Calculated properties

- InSc2YN4 [Pmmm], germanium dopant on an indium site, 1 of 4 replaced: PBEsol substitution energy 0.64 eV
- SnCd3Se4 [I-42m], lithium dopant on a tin site, 1 of 4 replaced: r2SCAN substitution energy -2.37 eV
- PdTl2Cl3Br [Amm2], selenium dopant on a bromine site, 1 of 4 replaced: HSE06 (remark: doubtful: it includes the strain energy of another functional's geometry) substitution energy 1.81 eV
- YClBr2 [C2/m], selenium dopant on a bromine site, 1 of 16 replaced: rVV10 substitution energy 2.61 eV
- Ba2NiBiO6 [Fm-3m], Ge substituting for Ni, 1 in 4: LDA (remark: doubtful: it includes the strain energy of another functional's geometry) substitution energy -3.30 eV
- HfSnSSe3 [P2/m], Ga substituting for Sn (next to 2 S and 4 Se), 1 in 4: LDA (remark: doubtful: it includes the strain energy of another functional's geometry) substitution energy 0.15 eV
- moissanite-6H (silicon carbide), molybdenum dopant on a silicon site (site 3 of 3), 1 of 24 replaced: PBEsol (remark: doubtful: the cell isn't fully relaxed) substitution energy 4.28 eV
- MgCdSSe [P4/mmm], Zn substituting for Mg, 1 in 8: HSE06 substitution energy 1.70 eV
- Sn3WS5Se3 [Cm], bismuth dopant on a sulfur site (site 1 of 3), 1 of 10 replaced: r2SCAN+SOC (remark: doubtful: it includes the strain energy of another functional's geometry) substitution energy 1.00 eV
- Sc4InAlN6 [P2/m], Cd substituting for Al, 1 in 4: PBEsol substitution energy 4.24 eV
- In2Ni6N [Fm-3m], germanium dopant on an indium site, 1 of 8 replaced: PBEsol substitution energy -0.14 eV
- Rh2CrSe4 [P-1], manganese dopant on a rhodium site, 1 of 8 replaced: PET-OMat-S (machine-learned potential) substitution energy -0.27 eV
- Zn3Au4Ti [P4/mmm], nickel dopant on a gold site, 1 of 16 replaced: r2SCAN substitution energy 0.17 eV
- Fe2MnSi [Fm-3m], platinum dopant on an iron site, 1 of 16 replaced: SevenNet-0 (machine-learned potential) substitution energy 0.29 eV
- stannite-type CdCu2GeTe4, gallium dopant on a cadmium site, 1 of 5 replaced: vdW-DF3-opt1 (remark: doubtful: it includes the strain energy of another functional's geometry) substitution energy 0.18 eV
- SrKSb [P63/mmc], calcium dopant on a potassium site, 1 of 16 replaced: PBEsol (remark: doubtful) substitution energy 0.36 eV
- Na4Ag2PSb [Amm2], Si substituting for Sb, 1 in 4: TM (remark: doubtful: it includes the strain energy of another functional's geometry) substitution energy 1.96 eV
- AuSb4Te7 [P-3m1], Bi substituting for Sb (site 2 of 2), 1 in 12: optB88-vdW (remark: doubtful: it includes the strain energy of another functional's geometry) substitution energy -0.32 eV
- In2Au3PdCa2 [P3m1], strontium dopant on a calcium site (14-fold site), 1 of 8 replaced: MS-B86bl (remark: doubtful: it includes the strain energy of another functional's geometry) substitution energy 0.36 eV
- CrCaF6 [R-3], zinc dopant on a calcium site, 1 of 4 replaced: r2SCAN+rVV10 substitution energy 5.29 eV
- ordered SrSi0.25Ge0.75 [Pmm2], arsenic dopant on a germanium site (site 3 of 3), 1 of 12 replaced: HSE06 substitution energy -0.38 eV
- Ge2SbS3 [P-1], tellurium dopant on an antimony site, 1 of 6 replaced: HSE06 (remark: doubtful: it includes the strain energy of another functional's geometry) substitution energy 0.56 eV
- aluminum monoxycarbide (Al2CO) [R-3m], germanium dopant on an aluminum site (next to 6 C), 1 of 16 replaced: PET-OMAD-S (machine-learned potential) substitution energy 2.60 eV
- Nb3HfCN2 [C2], silicon dopant on a carbon site, 1 of 5 replaced: SG4 (remark: doubtful: it includes the strain energy of another functional's geometry) substitution energy 3.90 eV